Computed values

crystal; symmetry; case; functional; remark; result
AlZn; I41/amd; -; PET-OMAD-S (machine-learned potential); -; volume 15.3 Å³ per atom
MoMn2Si; Fm-3m; -; r²SCAN; -; bulk modulus 285 GPa
ordered In0.5Ga0.5Se; P3m1; -; HSE06+D3; -; calculated band gap 1.35 eV
Sn2Ge2STe3; R3m; -; r²SCAN; -; volume 28.7 Å³ per atom
NiPdAg3; P2/m; 16 GPa; r²SCAN; -; density of states within about 0.2 eV of the Fermi level 0.479 states/eV per atom
AlSc3O; Pm-3m; -; MACE-MPA-0 (machine-learned potential); without LO-TO splitting; highest zone-center phonon frequency 426 cm⁻¹
Zn4AsPN6; Cm; +2% equibiaxial strain in (010), other strain components zero; r²SCAN; -; "lowest optical phonon at the zone centre (negative if imaginary) 122.2 cm⁻¹; mean electronic relative permittivity 5.491; long-wavelength refractive index (mean over directions) 2.343"
half-Heusler SnPtMg; -; -; GGA-PBEsol; -; formation energy -0.68 eV per atom